{"compound": "tetragonal Cd4SSeTe2", "space_group": "P-42m", "method": "r²SCAN", "hole effective mass m_h* harmonically averaged over directions [m0]": 0.229}